First-principles data

ZnSe (space group F-43m) doped with 3.4×10²⁰ cm⁻³ P occupying 1.56% of the Se sublattice, regular array of uncharged dopant atoms, r2SCAN-optimized cell of the undoped host, site point group -43m by r2SCAN (remark: not checked against measurements) -> average P nearest-neighbor distance 2.304 Å, off-site displacement of the phosphorus atom 0.00 Å, ⟨d<sub>NN</sub>⟩ of the replaced atom in the pure host 2.454 Å